Calculated properties

SiH2Cl adsorbed on Si-terminated IrSi(011) (axes b < a < c) precovered with 8.9 Cl per nm², 1.57 nm² cell | rev-vdW-DF2 (remark: the layer rearranges into a higher form than its reference, and a lower one may exist) | shortest bond from adsorbate Si to surface Ir: 2.31 Å | shortest bond from adsorbate H to surface Ir: 1.80 Å | shortest bond from adsorbate Cl to surface Si: 2.29 Å | longest Si-H bond length within the adsorbate: 1.65 Å | Si-Cl bond length within the adsorbate: 2.30 Å